First-principles data

When a 4-atom Mn cluster on α-cristobalite SiO2(101) at 4.9 F nm⁻² (unreacted with the surface) is calculated with HSE06+D3(BJ)//r²SCAN+rVV10 (remark: the same calculation in r2SCAN+rVV10 missed its lab check; rests on an intact structure that is metastable against reacting with the surface; the flat form isn't level), the energy difference between heaped or upright and flat-lying structures (former minus latter) is 0.03 eV.
We ran r²SCAN+rVV10 on 4-atom Nb nucleus on a substrate-free MoS2 monolayer with one S vacancy for every 16 top S sites (unreacted with the surface) (remark: this method missed its lab check; rests on an intact structure that is metastable against reacting with the surface; the flat form isn't level) and found that its energy difference between heaped or upright and flat-lying structures (former minus latter) is 0.75 eV.
We ran r²SCAN+rVV10 on a Nb cluster with 3 atoms on θ-TaN(0001), the next N sites being fully occupied by NH (unreacted with the surface) (remark: this method missed its lab check; rests on an intact structure that is metastable against reacting with the surface; the program warned about an electronic state; the slab's magnetism may be an artefact; an idealized termination) and found that its energy difference between heaped or upright and flat-lying structures (former minus latter) is 0.21 eV.
We ran r²SCAN+rVV10 on a 3-atom Nb cluster on the hydroxylated m-HfO2 (-111) surface, with terminal and bridging OH coverages of 2.3 and 2.3 nm⁻² (unreacted with the surface) (remark: this method missed its lab check; may include a change of the surface itself; rests on an intact structure that is metastable against reacting with the surface) and found that its energy difference between heaped or upright and flat-lying structures (former minus latter) is 0.75 eV.